First-principles data

NaTlBaO3 in C2/c
functional: r2SCAN
heat of formation: -1.73 eV atom⁻¹